Simulation summary

Formula; Theory; Total magnetic moment per atom [μ_B/atom]
O3-NaO2Rh; r²SCAN; 0.00